Computed values

compound  symmetry  functional  result
Ca6Ga2Sb  Immm  r²SCAN  heat of formation -0.55 eV atom⁻¹
Ba3Mg2PuO9  P-3m1  r²SCAN  electronic density of states N(EF) with SO coupling 0.15 per eV per atom
Li3Mn2ScSe6  C2/m  r²SCAN  nearest-neighbour Mn–Se distance 2.60 Å; nearest-neighbour Li–Se distance 2.68 Å; nearest-neighbour Sc–Se distance 2.69 Å
TiRh2Pt  P4/mmm  r²SCAN  ħω_p 5.52 eV; rms Fermi velocity ⟨v_F²⟩^(1/2) 5.65 ×10⁵ m/s; ρ·λ 9.52 ×10⁻¹⁶ Ω m²; lowest Drude plasma frequency 5.44 eV; maximum plasma energy ħω_p 5.56 eV; ρλ product along the best axis 9.27 ×10⁻¹⁶ Ω m²
Rb11O5I  C2/m  r²SCAN+rVV10  average Bader volume per Rb atom 29.0 Å^3; average Bader volume per O atom 22.2 Å^3; average Bader volume per I atom 54.5 Å^3
TiV2W  F-43m  r²SCAN  reflectance at 450 nm 53 %; reflectance at 550 nm 54 %; reflectance at 633 nm 55 %; reflectance at 650 nm 55 %
Bi3Sb  Pmm2  r²SCAN+rVV10  Sb 5p orbital occupancy per atom 3.3; antimony 5p band centre (filled states only, Fermi level at zero) -2.61 eV
ZrAl2Si  I4/mmm  r²SCAN  average interband dielectric loss factor ε″ over the 800–2500 nm band 26
SnTaF7  P2_1/m  r²SCAN shifted to the HSE06 gap  static refractive index n(0) 1.71; ε_inf 2.92; RI at 589 nm 1.74; long-wavelength refractive-index anisotropy 0.017; birefringence at 589 nm 0.018; Abbe value 38
K2HgF5  C2/c  r²SCAN  electron effective mass along a 10 m0; electron effective mass me* along the b direction 39 m0
Sr(SH)I  P6_3mc  HSE  calculated smallest valence-to-conduction band separation at the same k-point 4.90 eV; calculated Eg^SOC 4.66 eV; calculated minimum direct band gap with spin-orbit coupling 4.78 eV
HfZr3As4  P3m1  r²SCAN  density of states at the Fermi energy 0.33 per eV per atom
Sr4AuIn3  P4/mmm  r²SCAN  ħω_p 4.75 eV; rms Fermi velocity ⟨v_F²⟩^(1/2) 7.26 ×10⁵ m/s; ρ·λ 17.3 ×10⁻¹⁶ Ω m²; lowest Drude plasma frequency 4.07 eV; maximum plasma energy ħω_p 5.05 eV; ρλ product along the best axis 15.2 ×10⁻¹⁶ Ω m²
ScMgAgAu  F-43m  r²SCAN  density of states at the Fermi energy 0.53 per eV per atom
AgAu6  P4/mmm  r²SCAN  real permittivity ε′ at 633 nm -13; optical dielectric constant (imaginary part, 633 nm) 7.7
Cs2BaNpF8  I-4m2  r²SCAN  Np magnetic moment 2.66 μB
CrPd2Si3  Pmc21  r²SCAN  maximum spin moment within an atomic sphere 0.57 μB; energy of the lowest competing magnetic order relative to the lowest altermagnetic order -5.5 meV per magnetic atom
CsMgF3  Pm-3m  r²SCAN  heat of formation -3.46 eV atom⁻¹
BaPt2Ga3  Cmcm  r²SCAN  electronic density of states N(EF) with SO coupling 0.38 per eV per atom
Cs2Pt(IO3)6  R-3  r²SCAN  linear pressure coefficient of Eg 26.2 meV/GPa; calculated volumetric deformation potential of the energy gap -0.68 eV; calculated direct band gap deformation potential ∂Eg,dir/∂ln V -0.70 eV; K 26.0 GPa
Rb2NaMgF6  Fm-3m  r²SCAN  heat of formation -2.93 eV atom⁻¹
NaSi  C2/c  r²SCAN  calculated smallest valence-to-conduction band separation at the same k-point 1.60 eV
Ca3Mg4Au4  Immm  r²SCAN  single-crystal elastic constant C44 17.0 GPa; single-crystal elastic constant C55 20.2 GPa; single-crystal elastic constant C66 37.3 GPa
ordered Hg0.5Zn0.5Te  P-4m2  r²SCAN with spin–orbit coupling  valence-band split-off energy 0.82 eV; spin-splitting energy ΔE (VB) 0.00 meV; spin-splitting parameter α of the valence band 0.05 eV Å; spin-orbit-induced spin splitting in the conduction band 0.00 meV; spin-splitting strength α in the conduction band 0.15 eV Å